Computed values

Compound & System & Functional & Remark & Result \\
\hline
a free-standing (010) film of 6 cation layers cut from polar orthorhombic (Pca21) HfO2 & polar axis c, with 2 NH3 taken up on each face per 26 Å² cell & r2SCAN+rVV10 & not checked against measurements; sensitive to the arrangement of H & size of the vacuum-level shift from one face to the other 0.01 eV; IE shift vs. bare film (from bulk Ev, avg. of both faces) -2.56 eV \\
antipolar o-ZrO₂ (100) film (Pbca, freestanding, 6 cation layers thick) & hkl in the 10.1 × 5.3 × 5.1 Å cell setting, 1 NH₃/27 Å² adsorbed on each face & r2SCAN+rVV10 & not checked against measurements; sensitive to the arrangement of H & size of the vacuum-level shift from one face to the other 0.01 eV; IE shift vs. bare film (from bulk Ev, avg. of both faces) -2.00 eV \\
polar o-phase (Pca21) Hf₀.₅Zr₀.₅O₂ (110) film with 8 layers of metal ions and vacuum on both sides & [001] polar axis, Hf and Zr on alternating atomic planes, HF adsorbed on both surfaces at 1 per 37 Å² each & LDA on r2SCAN+rVV10 geometries & not checked against measurements; sensitive to the arrangement of H & size of the vacuum-level shift from one face to the other 0.01 eV \\
a free-standing (100) film of 6 cation layers cut from β (C2/m) Ga2O3 & indexed on a 12.2 × 3.0 × 5.8 Å cell, 2×1 cell, with 1 H2O taken up on each face per 35 Å² cell & r2SCAN+rVV10 & not checked against measurements; sensitive to the arrangement of H & size of the vacuum-level shift from one face to the other 0.01 eV; IE shift vs. bare film (from bulk Ev, avg. of both faces) -0.78 eV \\
self-standing CeO₂(100) film of 6 cationic layers derived from the bulk Fm-3m fluorite structure & each surface carrying 3 added H₂O per 29 Å² & LDA on r2SCAN+rVV10 geometries & not checked against measurements; some molecules are loosely bound and turn easily; sensitive to the arrangement of H & size of the vacuum-level shift from one face to the other 0.29 eV \\
a free-standing (100) film of 6 cation layers cut from rutile (P42/mnm) TiO2 & 2×2 cell, with 3 × (O replaced by NH) on each face per 54 Å² cell & r2SCAN on r2SCAN+rVV10 geometries & not checked against measurements; sensitive to the arrangement of H & size of the vacuum-level shift from one face to the other 0.03 eV \\
freestanding (01-12)-oriented α-Al₂O₃ (corundum structure, R-3c) film 8 cation layers thick & hkl in the 4.8 × 4.8 × 13.0 Å cell setting, 2 HF/24 Å² adsorbed on each face & r2SCAN+rVV10 & not checked against measurements; sensitive to the arrangement of H & size of the vacuum-level shift from one face to the other 0.00 eV; IE shift vs. bare film (from bulk Ev, avg. of both faces) 2.56 eV \\